{"compound": "HfO2(-111) (monoclinic, hydroxylated, terminal OH 2.3/nm², bridging OH 2.3/nm²)", "system": "band of the antisymmetric C-H stretch of CH3 bonded to C (2 modes per cell) at the reacting site after the step OH* + EtSH → SEt* + H2O, slab model with a cell area of 1.3 nm²", "method": "PBEsol", "remark": "not checked against measurements; the product may have lower forms", "infrared intensity (per cell, field normal to the surface) [km/mol]": 20}